Simulation summary

At the HSE06+SOC level, the interface of In0.25Ga0.75As0.25Sb0.75 with Ga0.125Al0.875Sb grown on InAs(001) shows an electron barrier from the first layer into the second of 0.725 eV, a hole barrier from the first layer into the second of 0.286 eV, a theoretical first layer's gap of 0.347 eV and a theoretical second layer's gap of 1.36 eV. According to HSE06+SOC, In0.875Al0.125As/In0.625Al0.375As0.6875Sb0.3125 on In0.875Al0.125As(001) has an electron barrier from the first layer into the second of 0.437 eV, a hole barrier from the first layer into the second of -0.212 eV, a theoretical first layer's gap of 0.567 eV and a theoretical second layer's gap of 0.791 eV. At the HSE06+SOC level, the interface of Si with Ge0.125Si0.875 grown on Si0.75Ge0.25(001) shows an electron barrier from the first layer into the second of 0.0988 eV, a hole barrier from the first layer into the second of -0.0629 eV, a theoretical first layer's gap of 0.961 eV and a theoretical second layer's gap of 0.997 eV. According to HSE06+SOC, In0.8125Ga0.1875As0.875Sb0.125/Al0.875Ga0.125As0.125Sb0.875 on InAs(001) has an electron barrier from the first layer into the second of 1.34 eV, a hole barrier from the first layer into the second of -0.0519 eV, a theoretical first layer's gap of 0.177 eV and a theoretical second layer's gap of 1.47 eV. At the a dielectric-dependent hybrid+SOC level, the interface of NaSbO3 with BiGaO3 grown on CaTiO3(001) (remark: this method failed a lab check: barrier for electrons) shows an electron barrier from the first layer into the second of 1.47 eV. According to HSE06+SOC, the interface of Si with Sn0.125Ge0.875 grown on Si0.92Sn0.08(001) has an electron barrier from the first layer into the second of 0.502 eV, a hole barrier from the first layer into the second of -1.10 eV and a theoretical first layer's gap of 0.857 eV. At the HSE06+SOC level, the interface of Ga0.5In0.5As with Al0.5Ga0.5As0.4375Sb0.5625 grown on InP(001) shows an electron barrier from the first layer into the second of 0.963 eV, a hole barrier from the first layer into the second of -0.227 eV, a theoretical first layer's gap of 0.652 eV and a theoretical second layer's gap of 1.39 eV. According to HSE06+SOC, GaAs0.5625Sb0.4375/In0.3125Al0.6875P on GaAs(001) has an electron barrier from the first layer into the second of -0.165 eV, a hole barrier from the first layer into the second of 1.39 eV, a theoretical first layer's gap of 0.866 eV and a theoretical second layer's gap of 2.09 eV.